{"compound": "vitreous Hf2Si2O5N2", "system": "one H2O molecule, at the minimum-energy site of one simulation cell, centre 2.45 Å from the closest atom of the guest-free glass, closest contact H···O = 1.98 Å", "method": "r²SCAN+rVV10", "remark": "not checked against measurements; a learned potential made the glass; for the intact gas, which may also react with the glass", "solution energy (from the free gas, negative if bound) [eV]": -1.32, "zero-point correction to the solution energy [eV]": 0.12}
{"compound": "interstitial H in amorphous Ga-Zn oxide (Ga:Zn = 2:1)", "system": "168-atom sample no. 7", "method": "r2SCAN meta-GGA", "remark": "a learned potential made the glass; the activation energy is too high, to judge by measurements", "long-range migration barrier from the deepest site (charge +1) [eV]": 1.00}
{"compound": "intermetallic IrAl", "space_group": "Pm-3m", "system": "Ar bound to the Ir vacancy, Ar neighbors: 8 Al + 6 Ir, incl. vacancy formation energy, μ(Ar) from Ar(g), μ(Ir) from elemental Ir", "method": "r2SCAN meta-GGA", "remark": "not checked against measurements; the real crystal is probably full of vacancies, unlike this ideal one", "solution energy (without zero-point energy) [eV]": 8.79, "solution energy (with zero-point energy) [eV]": 8.83}
{"compound": "amorphous In-Ga mixed oxide with a molar In-to-Ga ratio of 1:2", "system": "O atom (neighbours Ga at 1.81 Å (which has 5 O), Ga at 1.87 Å (5 O), In at 2.05 Å (7 O)), quenched structure 1, no defects, broadening of 1 eV, energy axis shifted so the ZnO peak matches experiment", "method": "r²SCAN with a full core hole", "remark": "not checked against measurements; a learned potential made the glass", "peak cross-section of the O K-edge absorption (1st of 3 peaks) [Mb]": 1.13, "peak cross-section of the O K-edge absorption (2nd of 3 peaks) [Mb]": 0.85, "peak cross-section of the O K-edge absorption (3rd of 3 peaks) [Mb]": 0.71}
{"compound": "inward N diffusion at the FM Co(0001) surface", "system": "4.2 at./nm² of adsorbed N (2 per simulation cell), weakest-bound atom migrating from the shallower (≤ 2.15 Å) to the deeper (2.15–4.3 Å) subsurface region, most stable site in each, others as surface spectators", "method": "RPBE + harmonic transition-state theory on rescaled rev-vdW-DF2 geometries and vibrations", "remark": "not checked against measurements", "log10 of the rate constant in s⁻¹ (200 °C)": -1.3, "log10 of the rate constant in s⁻¹ (300 °C)": 1.2, "log10 of the rate constant in s⁻¹ (400 °C)": 2.9}
{"compound": "tetragonal perovskite lead(II) titanate", "system": "As substituting for Pb", "method": "DD-RSH-CAM", "remark": "a lower state may be missing; a charge may not be stable; this method missed its lab check", "transition level below conduction band (0/-1) [eV]": 0.04}
{"compound": "Si0.5Ge0.5(100)-(2×1) with one Cl per dimer atom", "system": "etch step (*Ge)(*Si)GeCl2 + Cl(g) → (*Si)GeCl3 + *Ge• (Cl• breaking the Ge-Ge back bond; once the site has reacted with 1 Cl2), at a site where one Ge atom starts bonded to Cl at 2.18, Cl at 2.27, Si at 2.44, Ge at 2.53 Å, 1.22 nm² cell", "method": "HSE06-D3(BJ)//r²SCAN+rVV10", "remark": "not checked against measurements; includes the strain of a crowded layer; one random arrangement of the alloy; without the halogen atom's spin-orbit coupling", "adsorption energy before reaction (negative if bound) [eV]": -0.33, "reaction energy (from the separated reactants to the product) [eV]": -1.99}
{"compound": "amorphous Ga-Zn mixed oxide with a molar Ga-to-Zn ratio of 1:1", "system": "Ga atom (bonded to 5 O; 3.96 Å from the defect) at an O vacancy (charge 0; the missing O was bonded to 4 Zn; nearest metals Zn at 1.8 Å, Zn at 1.8 Å, Zn at 1.9 Å, Zn at 3.0 Å and Ga at 3.3 Å)", "method": "HSE06 on r²SCAN geometries", "remark": "such values missed their lab check; a learned potential made the glass", "quadrupole coupling C_Q of ⁷¹Ga [MHz]": 25.6}
{"compound": "bare Ni(111)", "system": "ordered monolayer of the thiol C12H23F3S (R-SH → RS* + ½ H2, R = 12,12,12-trifluorododecyl), 3.21 molecules per nm², 1 per cell", "method": "BEEF-vdW on rev-vdW-DF2 geometries", "remark": "not checked against measurements", "reaction energy per molecule (from the uncoated surface and the gas, negative if favourable) [eV]": -2.02, "work function of the uncoated surface [eV]": 5.28}
{"compound": "an isolated pair of neutral La and Re atoms", "system": "lowest electronic state found", "method": "scalar-relativistic r²SCAN", "energy of the next electron configuration found above the lowest (1.8 Å apart) [eV]": 0.14, "energy of the next electron configuration found above the lowest (2 Å apart) [eV]": 0.52, "energy of the next electron configuration found above the lowest (2.2 Å apart) [eV]": 0.34}
{"compound": "rutile SnO2", "space_group": "P42/mnm", "system": "Os on Sn's site, net spin 3 μB at charge +1 and 2 μB at charge 0", "method": "r²SCAN + one-dimensional multiphonon theory with HSE06 coupling", "remark": "other routes probably dominate; such values missed their lab check badly, and real capture can be far faster", "direct multiphonon capture cross-section at 300 K (hole capture at charge 0) [cm²]": 4.9e-20}
{"compound": "4H-SiC", "space_group": "P63mc", "system": "Li on C's site, 4H polytype, quasi-cubic (k) C site, charge +1, Li relaxed off the site, like an interstitial beside a vacancy, no free-carrier scattering, 1e20 defects/cm³", "method": "PBEsol (partly with r²SCAN force constants) + T-matrix and Boltzmann transport", "remark": "the same calculation in r2SCAN missed its lab check on dopants that give free carriers; the defect's scattering is probably a little low; from a small supercell, whose images affect the defect strongly; sensitive to a small gap between the defect's levels", "lattice thermal conductivity at 300 K (perpendicular to c) [W/(m K)]": 129, "lattice thermal conductivity at 300 K (along c) [W/(m K)]": 121}
{"compound": "diamond-cubic Ge", "space_group": "Fd-3m", "system": "C on Ge's site next to interstitial F, at the measured lattice, charge +1, Cs symmetry", "method": "RPBE", "bond length F-Ge (the shortest at the defect, 64-site cell, one k-point) [Å]": 1.906, "mean distance from C to 2 Ge neighbours (for the defect's C, 64-site cell, one k-point) [Å]": 2.054}
{"compound": "substrate-free HfO2 film with a thickness of 8 cation layers, cut parallel to the (101) plane of the polar Pca21 crystal", "system": "bulk P along [001], HF surface density of 3 per 36 Å² on each of the two faces", "method": "LDA on r²SCAN+rVV10 geometries", "remark": "not checked against measurements; includes the effect of the field from its faces' net charge; it may have no barrier to the lower form; only metastable", "excess energy per surface area (mean of both faces, relative to the crystal and free HF at 0 K) [J/m²]": -0.729, "energy relative to the bulk monoclinic (P21/c) phase and free HF at 0 K [meV per cation]": -158.4}
{"compound": "*Ir(CH2CHCH2)3 → *Ir(CH2CHCH2)2(CH2CHCH) + *H over Ir(100)", "method": "rev-vdW-DF2", "C-H distance in the transition state (breaking bond) [Å]": 1.47, "magnitude of the transition state's imaginary frequency (rigid slab) [cm-1]": 712, "net Bader charge on the adsorbate in the transition state [e]": 0.10, "zero-point correction to the forward barrier [eV]": -0.16}
{"compound": "amorphous In-Ga mixed oxide with a molar In-to-Ga ratio of 1:5", "system": "O atom (bonded to 3 Ga; to 2 Ga without the defect; 3.50 Å from the defect) at interstitial H (charge +1; as a hydroxyl; nearest metals Ga at 2.3 Å, Ga at 2.5 Å, Ga at 2.6 Å, Ga at 2.7 Å and Ga at 2.9 Å)", "method": "r2SCAN meta-GGA", "remark": "such values missed their lab check; a learned potential made the glass", "quadrupole coupling C_Q of ¹⁷O [MHz]": 6.01, "field-gradient asymmetry η": 0.41}